Crystal, Case, Theory, Remark, "E_seg for Ba from the film centre, negative if favourable [eV per Ba]"
vacuum-separated HfO2 (001) slab containing 6 cation layers and constructed from the monoclinic structure (space group P21/c), "2×1 cell, bare, doped with 1 Ba for Hf and 1 O vacancy per 53 Å² cell, dopants in the outermost cation layer", PBEsol on r2SCAN+rVV10 geometries, the same calculation in r2SCAN+rVV10 missed its lab check; includes a lasting rearrangement of the host, -3.864